First-principles data

SnSi5 [P3m1], +1.2% biaxial strain in the (0001) plane / DFT (r2SCAN) / lowest zone-center optical phonon frequency (negative if imaginary) 72.40 1/cm
Ba$_2$TlReO$_6$ [Fm$\bar{3}$m] / SevenNet-0 (machine-learned potential) / lowest zone-center optical phonon frequency (negative if imaginary) -154.2 1/cm
Hf$_2$CN [P$\bar{3}$m1] / DFT (r2SCAN) / lowest zone-center optical phonon frequency (negative if imaginary) 135.1 1/cm
LiPbSi [P63/mmc] / MACE-MPA-0 (machine-learned potential) / lowest zone-center optical phonon frequency (negative if imaginary) 35.83 1/cm
Hf$_2$ZrTiO$_8$ [Cmmm], (010) plane strained biaxially by +2.4%, remaining dimensions unchanged / DFT (PBEsol) / lowest zone-center optical phonon frequency (negative if imaginary) -93.85 1/cm / relative permittivity ε$_r$ (electronic contribution, averaged over directions) 5.579 / polarization-averaged long-wavelength refractive index 2.362
Hg$_4$Zn$_4$S$_7$Se [P3m1], -3% axial strain in the [0001] direction / Stillinger-Weber (force field) / lowest zone-center optical phonon frequency (negative if imaginary) 25.69 1/cm
RbK2Mn2F7 [I4/mmm], +0.5% biaxial strain in the (001) plane / DFT (PBE) (remark: not the ground state) / lowest zone-center optical phonon frequency (negative if imaginary) 57.91 1/cm
MgZnO$_2$ [P3m1], +1.5% biaxial strain parallel to (0001) / DFT (PBE) / lowest zone-center optical phonon frequency (negative if imaginary) 134.2 1/cm / relative permittivity ε$_r$ (electronic contribution, averaged over directions) 3.809 / polarization-averaged long-wavelength refractive index 1.952
MnFe3Ni12 [P4/mmm] / SevenNet-0 (machine-learned potential) / lowest zone-center optical phonon frequency (negative if imaginary) 66.86 1/cm
InGaPSb [Pmm2] / PET-OMAD-S+D3(BJ) (machine-learned potential) / lowest zone-center optical phonon frequency (negative if imaginary) 50.87 1/cm
HfTi$_2$SiO$_8$ [Pmmm] / SevenNet-l3i5 (machine-learned potential) / lowest zone-center optical phonon frequency (negative if imaginary) -174.8 1/cm
GeSnO$_4$ [Cmmm], +1.5% axial strain in the [010] direction / SevenNet-l3i5 (machine-learned potential) / lowest zone-center optical phonon frequency (negative if imaginary) 125.7 1/cm
AgLiTa$_2$O$_6$ [R3], keeping the NaLiTa$_2$O$_6$ lattice / DFT (PBE) / lowest zone-center optical phonon frequency (negative if imaginary) 69.80 1/cm / relative permittivity ε$_r$ (electronic contribution, averaged over directions) 5.784 / polarization-averaged long-wavelength refractive index 2.405 / double refraction (n$_e$ − n$_o$) -0.019
Na3Bi [Fm-3m] / DFT (r2SCAN) / lowest zone-center optical phonon frequency (negative if imaginary) 77.82 1/cm
Pb$_4$Sn$_2$P$_2$O$_{13}$ [Imm2] / SevenNet-l3i5 (machine-learned potential) / lowest zone-center optical phonon frequency (negative if imaginary) -375.5 1/cm
ZrNbN$_2$ [P$\bar{6}$m2], -3% biaxial strain parallel to (0001) / DFT (PBE) / lowest zone-center optical phonon frequency (negative if imaginary) 170.7 1/cm
SiGe$_7$ [Amm2], +1% axial strain in the [010] direction / GFN1-xTB (tight binding) / lowest zone-center optical phonon frequency (negative if imaginary) 49.96 1/cm
ZrGeSi$_2$O$_8$ [P3m1] / rigid-ion Morse (force field) / lowest zone-center optical phonon frequency (negative if imaginary) -150.5 1/cm
Ti$_3$PtSi$_4$ [Pm] / MACE-MPA-0 (machine-learned potential) / lowest zone-center optical phonon frequency (negative if imaginary) 69.58 1/cm
GeSi$_5$C$_6$ [P31m] / PET-OMat-S (machine-learned potential) / lowest zone-center optical phonon frequency (negative if imaginary) 225.7 1/cm
beta-cristobalite SiO$_2$ [Fd$\bar{3}$m], -1.2% axial strain in the [111] direction / DFT-LDA / lowest zone-center optical phonon frequency (negative if imaginary) -101.8 1/cm
SnGePb$_6$ [Amm2] / MACE-MPA-0 (machine-learned potential) (remark: doubtful: it relaxed to a cell whose proportions differ from the given one's by over 8%) / lowest zone-center optical phonon frequency (negative if imaginary) 23.03 1/cm
In2GaP3 [Imm2] / DFT-LDA / lowest zone-center optical phonon frequency (negative if imaginary) 67.23 1/cm
ReO3-type WO$_3$, (001) plane strained biaxially by +1%, remaining dimensions unchanged / DFT (PBEsol) (remark: doubtful) / lowest zone-center optical phonon frequency (negative if imaginary) -340.2 1/cm